Si(100)-(2×1), with one Br on each dimer atom, one impact of a neutral 5 eV Cl atom, incident along the normal, on a line that passes 0.93 Å from Br 2.1 Å above the top and 0.70 Å from Si at the top, slab at 0 K
functional: r²SCAN molecular dynamics
remark: one trajectory, not a mean
max. Cl depth relative to the highest host atom (positive below, negative above): -3.42 angstrom
minimum projectile–Br separation during the impact: 1.87 angstrom
peak recoil kinetic energy of any single Si atom in the slab: 0.23 eV
peak recoil kinetic energy of any single Br atom in the slab: 2.50 eV